{"compound": "orthorhombic Sr2Bi3", "space_group": "Pnna, #52", "system": "n-type carriers", "method": "HSE06 with spin–orbit coupling", "thermoelectric power (TEP) at 900 K with doping of 1e+18 per cubic centimetre [μV K⁻¹]": -14, "thermoelectric power (TEP) at 900 K with doping of 1e+19 per cubic centimetre [μV K⁻¹]": -14, "thermoelectric power (TEP) at 900 K with doping of 1e+20 per cubic centimetre [μV K⁻¹]": -14, "thermoelectric power (TEP) at 900 K with doping of 1e+21 per cubic centimetre [μV K⁻¹]": -9}
{"compound": "Hg2ZnS3", "space_group": "Cmc21", "system": "at 300 K", "method": "r2SCAN", "3rd-order/2nd-order force ratio in percent for thermal displacements with classical statistics": 25, "percentage contribution of four-phonon processes to the scattering of heat-carrying phonons": 33, "coherences' conductivity κ_C as a percentage of total lattice thermal conductivity": 15}
{"compound": "orthorhombic BaUO4", "space_group": "Pbcm, #57", "system": "at 300 K", "method": "r2SCAN", "phonon frequency below which 50% of the heat is carried [cm^-1]": 52, "phonon frequency below which 90% of the heat is carried [cm^-1]": 383}
{"compound": "Tl2MoO4", "space_group": "C2", "method": "r2SCAN", "remark": "signs depend on the cell's orientation", "d16 (SHG) [pm/V]": 3.93, "d23 (SHG) [pm/V]": -2.01, "d22 (SHG) [pm/V]": -1.82, "d14 (SHG) [pm/V]": 0.36}
{"compound": "tetragonal Ba3BN3", "space_group": "P4/mmm, #123", "system": "n-type carriers", "method": "r²SCAN with spin–orbit coupling", "remark": "The undoped crystal's own electrons and holes change the coefficient by 10 μV/K or more up to 10¹⁸ per cm³ at 900 K, and the second set's often at heavier doping and lower temperature too. Those values hang on the gap, and on giving electrons and holes the same relaxation time. r2SCAN usually makes a gap too narrow. HSE06 gives these bands a gap of 1.31 eV", "max. power factor/τ (Seebeck magnitude ≥ 100 μV/K, T = 300 K) [×10¹⁰ W/(m K² s)]": 3.6, "max. power factor/τ (Seebeck magnitude ≥ 100 μV/K, T = 600 K) [×10¹⁰ W/(m K² s)]": 11}
{"compound": "rhombohedral LaInPO", "space_group": "R-3m, #166", "system": "at 600 K", "method": "r2SCAN", "lattice thermal conductivity (κ_l) along [100] [W/mK]": 4.7, "lattice contribution to the b-axis thermal conductivity [W/mK]": 4.7, "phonon thermal conductivity parallel to c [W/mK]": 3.2}
{"compound": "orthorhombic WP2", "method": "r2SCAN", "plasma energy ħω_p along a [eV]": 2.4, "plasma frequency along the b axis [eV]": 2.0, "c-axis plasma frequency [eV]": 2.6}
{"compound": "SnICl", "space_group": "Pnma", "method": "r²SCAN+rVV10", "root-mean-square displacement of chlorine atoms along a at 298 K [Å]": 0.134, "RMS atomic displacement (Cl, b axis, 298 K) [Å]": 0.147, "rms thermal displacement of Cl atoms parallel to c at 298 K [Å]": 0.146}
{"compound": "double perovskite Sr2FeSbO6", "space_group": "P21/c, #14", "method": "r²SCAN+U", "root-mean-square displacement of strontium atoms along a at 298 K [Å]": 0.080, "RMS atomic displacement (Sr, b axis, 298 K) [Å]": 0.085, "rms thermal displacement of Sr atoms parallel to c at 298 K [Å]": 0.081, "root-mean-square displacement of iron atoms along a at 298 K [Å]": 0.062, "RMS atomic displacement (Fe, b axis, 298 K) [Å]": 0.062, "rms thermal displacement of Fe atoms parallel to c at 298 K [Å]": 0.062}
{"compound": "rhombohedral ScGaO3", "space_group": "R-3, #148", "method": "r2SCAN", "rms thermal displacement of Sc atoms parallel to c at 298 K [Å]": 0.066, "√⟨u_⊥c²⟩ of Sc at 298 K [Å]": 0.063, "rms thermal displacement of Ga atoms parallel to c at 298 K [Å]": 0.065, "√⟨u_⊥c²⟩ of Ga at 298 K [Å]": 0.060, "rms thermal displacement of O atoms parallel to c at 298 K [Å]": 0.074, "√⟨u_⊥c²⟩ of O at 298 K [Å]": 0.068}
{"compound": "monoclinic BaAsS2", "space_group": "P21/c, #14", "method": "r²SCAN with spin–orbit coupling", "900 K thermoelectric power (TEP) without doping [μV K⁻¹]": -280}
{"compound": "monoclinic TaF5", "space_group": "C2/m, #12", "method": "r²SCAN+rVV10", "mean on-site force constant Φ_ii of Ta [N/m]": 757, "mean on-site force constant Φ_ii of F [N/m]": 181}
{"compound": "LaPtSbO6", "space_group": "P312", "method": "r2SCAN", "nearest-neighbour bond length d(Sb–O) [Å]": 2.00, "nearest-neighbour bond length d(Pt–O) [Å]": 2.02, "nearest-neighbour bond length d(La–O) [Å]": 2.44}
{"compound": "monoclinic Mg2Nb2O7", "space_group": "C2/m, #12", "method": "r2SCAN", "frequency of the most intense IR-active phonon [cm^-1]": 739, "infrared intensity I_IR of the strongest IR-active phonon [km/mol]": 2491, "total IR intensity [km/mol]": 11509, "highest LO frequency of the IR-active modes [cm^-1]": 1011}
{"compound": "fergusonite GdNbO4", "method": "r2SCAN", "ω_max [cm^-1]": 833, "highest zone-centre LO frequency [cm^-1]": 825, "average phonon frequency ⟨ω⟩ [cm^-1]": 355, "T_D derived from the average phonon frequency [K]": 681, "largest phonon band gap [cm^-1]": 51, "zero-point energy [meV atom⁻¹]": 66.0}
{"compound": "trigonal W2MoSe2S4", "space_group": "P3m1, #156", "method": "r²SCAN+rVV10 and r²SCAN", "average LO phonon energy [meV]": 37}
{"compound": "cubic TiRuIrGa", "space_group": "F-43m, #216", "system": "holes in the valence band", "method": "HSE06 with spin–orbit coupling", "max. power factor/τ (Seebeck magnitude ≥ 100 μV/K, T = 300 K) [×10¹⁰ W/(m K² s)]": 4.8}
{"compound": "monoclinic Bi4TeS5", "space_group": "C2/m, #12", "method": "r²SCAN+rVV10", "calculated smallest valence-to-conduction band separation at the same k-point [eV]": 0.86, "calculated E_g (with SOC) [eV]": 0.18}
{"compound": "wurtz-stannite Li2CdGeS4", "system": "at 300 K", "method": "r2SCAN", "lattice thermal conductivity κ_L of an individual 100 nm crystallite along the a axis [W/mK]": 3.4, "b-axis lattice thermal conductivity of a single 100 nm grain [W/mK]": 1.5, "lattice thermal conductivity along the c axis within a single 100 nm grain [W/mK]": 2.5}
{"compound": "rhombohedral Sr3InCrO6", "space_group": "R-3c, #167", "system": "at 300 K", "method": "r²SCAN+U", "median heat-carrier MFP [nm]": 32, "thermal-conductivity-weighted median phonon group velocity [km/s]": 3.1, "median lifetime of heat-carrying phonons [ps]": 8.8}
{"compound": "triclinic ZnNiF4", "space_group": "P-1, #2", "system": "at 300 K", "method": "r²SCAN+U", "phonon thermal conductivity [W/mK]": 2.1, "κ_lat without phonon-isotope scattering [W/mK]": 2.1, "lattice thermal conductivity at a crystallite size of 100 nm [W/mK]": 1.8, "thermal diffusivity of the lattice [mm²/s]": 0.66, "isochoric heat capacity per unit volume [MJ/(m³ K)]": 3.15, "anharmonic phonon line width in % of frequency (heat-capacity-weighted average)": 6.3}
{"compound": "hexagonal Li3P", "system": "n-type carriers", "method": "HSE06 with spin–orbit coupling", "thermoelectric power (TEP) at 900 K with doping of 1e+18 per cubic centimetre [μV K⁻¹]": -542, "thermoelectric power (TEP) at 900 K with doping of 1e+19 per cubic centimetre [μV K⁻¹]": -346, "thermoelectric power (TEP) at 900 K with doping of 1e+20 per cubic centimetre [μV K⁻¹]": -163}
{"compound": "orthorhombic ScRhSi2", "space_group": "Pnma, #62", "method": "HSE06 with spin–orbit coupling", "thermopower of the undoped material at room temperature assuming DOS-proportional scattering [μV K⁻¹]": -6, "thermopower of the undoped material at 600 K assuming DOS-proportional scattering [μV K⁻¹]": 3, "thermopower of the undoped material at 900 K assuming DOS-proportional scattering [μV K⁻¹]": 8}
{"compound": "tetragonal ZnGaAlSe4", "space_group": "I-4, #82", "system": "at 600 K", "method": "r2SCAN", "phonon frequency below which 50% of the heat is carried [cm^-1]": 39, "phonon frequency below which 90% of the heat is carried [cm^-1]": 75}